Simulation summary

a collision-limit estimate on PBE0-D3(BJ) predicts that the gas-phase reaction CoCp(CO)(PH3) → CoCp(PH3) + CO (remark: not checked against measurements) has a common logarithm of an upper bound on the high-pressure-limit rate constant in s⁻¹ at 200 °C of 4.4, a common logarithm of an upper bound on the high-pressure-limit rate constant in s⁻¹ at 300 °C of 6.9 and a common logarithm of an upper bound on the high-pressure-limit rate constant in s⁻¹ at 400 °C of 8.6. scalar-relativistic r2SCAN gives the Ga + Re system (two neutral atoms in free space) (lowest-lying electronic state obtained) an E_HOMO at R = 0.8 Å of -5.29 eV, an E_HOMO at R = 0.9 Å of -5.35 eV, an E_HOMO at R = 1 Å of -5.01 eV, an E_HOMO at R = 1.1 Å of -4.43 eV, an E_HOMO at R = 1.2 Å of -4.86 eV and an E_HOMO at R = 1.3 Å of -4.44 eV. HSE06 on r2SCAN geometries predicts that SnO₂ (space group P42/mnm) with 1.56% of the O atoms replaced by Cl (8.6×10²⁰ cm⁻³) (neutral dopants in a periodic supercell, undoped r2SCAN lattice parameters, C_2v site symmetry, without SOC) (remark: not checked against measurements; another form is close in energy, and other methods may prefer it) has an Ω_cell × rms electron–dopant matrix element M_kk′ for k and k′ 0.66 Å⁻¹ apart at 1.28 eV from the band edge of 51 eV Å³. DFT (r2SCAN) predicts that Sc on Si's site next to interstitial H in 4H-SiC in P63mc (4H polytype, charge -2, Cs symmetry, local vibrational mode: the highest of 3, mainly a stretch of Sc-H) has a harmonic vibrational frequency of 1692 1/cm, a harmonic vibrational frequency (96-site supercell, single k-point) of 1688 1/cm and a harmonic vibrational frequency of the deuterated defect (H → D) of 1213 1/cm. DFT (r2SCAN) gives F-43m InP containing 7.3×10²⁰ cm⁻³ of Cd_In defects (3.7% of In sites) (r2SCAN+rVV10 cell dimensions of the dopant-free crystal, periodic dopants in the neutral charge state, local point group -43m) (remark: not checked against measurements) an interatomic distance from Cd averaged over its first nearest neighbors (1NN) of 2.543 Å, a Cd off-center displacement of 0.00 Å and an average nearest-neighbor distance of the replaced atom in the undoped crystal of 2.549 Å. r2SCAN + T-matrix and Boltzmann transport gives Zn on Sn's site in rutile SnO2 in P42/mnm (charge -2, no free-carrier scattering, 1e20 defects/cm³, averaged over directions) (remark: this method missed its lab check on dopants that give free carriers; the defect's scattering is probably a little low; the change in the bonds probably reaches beyond the atoms calculated) a phonon thermal conductivity at 300 K with defect-induced force-constant changes but no mass difference of 34.3 W m⁻¹ K⁻¹. r2SCAN+rVV10 gives a C atom (bonded to 3 H and C) of intact adsorbed EtSH on Ru(0001) (clean surface) (adsorbed at a surface density of 0.99 × 10¹⁴ per cm²) (remark: at best metastable, as a reacted form is lower) a d(C–H) of 1.09 Å, an internuclear distance of the carbon-carbon bond of 1.51 Å and a height relative to the topmost heavy atom of the surface before adsorption of 3.8 Å. DFT (r2SCAN) gives SiC (polytype 4H, P63mc) with 3.8×10²⁰ cm⁻³ of Ga impurities at 0.781% occupancy of the Si sublattice (periodic array of neutral dopants, site beside 4 C (hexagonal), at the undoped r2SCAN lattice, site symmetry 3m) (remark: not checked against measurements; another form is close in energy, and other methods may prefer it) a lattice strain Δc/c₀ at zero stress of 0.083 %, a lattice strain ε_⊥c for an unconstrained cell of 0.039 %, a (Δa/a)/N_dopant of 1.42 Å^3 and a computed strain-only band gap change ΔE_g on doping of -0.002 eV. PBEsol at r2SCAN's lattice gives B on Si's site next to Si on N's site in beta-Si3N4 in P63/m (charge +2, C1 symmetry, local vibrational mode: the highest of 2, mainly a stretch of N-B) a harmonic vibrational frequency of 1254 1/cm. DD-r2SCAN + one-dimensional multiphonon theory with HSE06 coupling gives interstitial K in α-quartz SiO2 in P3221 (net spin 1 μB at charge 0 and 0 μB at charge -1, in a metastable form at charge -1) (remark: one charge is never the lowest (negative U); near or past the s-wave limit, so it only shows fast capture; such values missed their lab check badly, and real capture can be far faster) a σ_n (direct multiphonon, 300 K, q = 0) of 3.2e-13 cm². r2SCAN + T-matrix and Boltzmann transport gives F in an interstitial position (Fᵢ) in B1 MgO (net charge -1 per defect, number density 1 x 10^20/cm^3, scattering by free charge carriers excluded) (remark: this method missed its lab check on dopants that give free carriers; the defect's scattering is probably a little low) a mean inverse phonon lifetime at 2 THz from defect-induced force-constant changes alone of 540 ns⁻¹, a mean inverse phonon lifetime at 3 THz from defect-induced force-constant changes alone of 600 ns⁻¹, a mean inverse phonon lifetime at 4 THz from defect-induced force-constant changes alone of 310 ns⁻¹, a mean inverse phonon lifetime at 6 THz from defect-induced force-constant changes alone of 390 ns⁻¹, a mean inverse phonon lifetime at 8 THz from defect-induced force-constant changes alone of 160 ns⁻¹ and a mean inverse phonon lifetime at 12 THz from defect-induced force-constant changes alone of 220 ns⁻¹. HSE06 on r2SCAN geometries gives an In atom (bonded to 6 O; 3.45 Å from the defect) at interstitial H (charge +1; as a hydroxyl; nearest metals In at 2.4 Å, Ga at 2.6 Å, In at 2.7 Å, In at 2.9 Å and Ga at 3.2 Å) in amorphous In-Ga-O with In:Ga = 3:1 (remark: such values missed their lab check, which had only other elements; a learned potential made the glass) a nuclear quadrupole interaction constant C_Q(¹¹⁵In) of 165 MHz.